Computed values

* ScY5AsS5 [P1, no. 1]: vdW-DF2 (remark: doubtful: it includes the strain energy of another functional's geometry) formation energy referenced to the C2/m phases of Sc6AsS5 and Y6AsS5 8.433 meV atom⁻¹
* Hg2Cd6PS7 [Amm2, no. 38], close pair: r2SCAN+D3(BJ)-ATM (remark: doubtful: the moment doesn't fit the electron count, so bands are partly filled on this k-mesh) total spin moment ms of the cell 0.815 μ_B, maximum local spin moment 0.179 μ_B
* Cu4NaSe4 [P-3m1, no. 164]: r2SCAN ΔHf -0.4 eV/atom
* SmNaTe2 [R-3m, no. 166]: HSE06 maximum local spin moment 5.146 μ_B
* CuAsF5 [C2/c, no. 15]: rVV10 (remark: not the ground state; doubtful) direction-averaged hole mass mh (harmonic mean) 2.459 mₑ
* (11-20)-oriented AuYSi surface [P-6m2, no. 187], 8.5 Å film: MS1 work function Φ 3.9 eV
* α-Cu2As2O7, point defect Vac_O^0 (site 3 of 4), 44-atom cell, from the pure elements: r2SCAN (remark: not the ground state) E_f 1.9 eV
* Ir3Y5 [P6_3/mcm, no. 193]: r2SCAN+SOC density of states within about 0.4 eV of the Fermi energy 0.661 states/eV per atom
* HfSHBr, Ta substituting for Hf in a sheet, 1 in 9: LAK (remark: doubtful) work function Φ 5.0 eV
* Ru7Hf4Ge6 [Im-3m, no. 229], point defect Ru_Hf^0, 34-atom cell: SG4 density of states within about 0.4 eV of the Fermi energy 0.699 states/eV per atom
* MgAuCu2 [P4/mmm], neutral N interstitial, 32-atom cell: r2SCAN largest host-atom relaxation distance 0.084 Å
* TaZr5Si4 [P4/m, no. 83], point defect H_i^0, 30-atom cell, from the pure elements: MACE-MPA-0 (machine-learned potential) E_f -0.8 eV
* Mg3Ni5O8 [R-3m], Cu substituting for Ni (site 1 of 3), 1 in 10: r2SCAN (remark: not the ground state) substitution energy 0.9 eV
* (010)-oriented In3AgAu2YCa2 surface [Amm2, no. 38], 6.8 Å film: MACE-MPA-0 (machine-learned potential) surface energy 0.8 J/m^2
* (110)-oriented NiCo3Mn4 surface [P4/mmm, no. 123], 8.0 Å film: HSE06 work function Φ 4.1 eV
* AlIn5As6 [P-1, no. 2]: r2SCAN+rVV10 density of states within about 0.4 eV of the Fermi energy 0.466 states/eV per atom
* HgCd2Te3 [Cmc2_1, no. 36]: PET-OMAD-S (machine-learned potential) bulk elastic modulus 40 GPa
* Mo2CrW2ZrN6 [P312, no. 149]: r2SCAN density of states within about 0.4 eV of the Fermi energy 0.481 states/eV per atom
* Cu3SbS4 [Pmn2_1, no. 31], point defect Sn_Cu (site 2 of 2), 1 in 12: PBEsol substitution energy 0.4 eV
* Al3GaHf2 [R-3m, no. 166], point defect Al_Hf^0, 24-atom cell: LDA (VWN) density of states within about 0.4 eV of the Fermi energy 0.394 states/eV per atom
* Zn2SiO4 phase II, point defect H_O, 1 in 16: CAM-B3LYP computed HOMO-LUMO energy gap ΔEHL 3.992 eV, total spin moment ms of the cell 1 μ_B, maximum local spin moment 0.085 μ_B
* PdZrHfS6 [P1, no. 1]: PBEsol computed bandgap 0.6 eV
* AlGa2As2Sb [Pm, no. 6], point defect Vac_Ga^0 (site 4 of 4), 24-atom cell, from the pure elements: WC (remark: doubtful: it includes the strain energy of another functional's geometry) E_f 2.0 eV
* CoAgCu2 [R3m]: HSE06 density of states within about 0.2 eV of the Fermi energy 0.312 states/eV per atom, spin polarisation near the Fermi level -27.83 %, maximum local spin moment 2.169 μ_B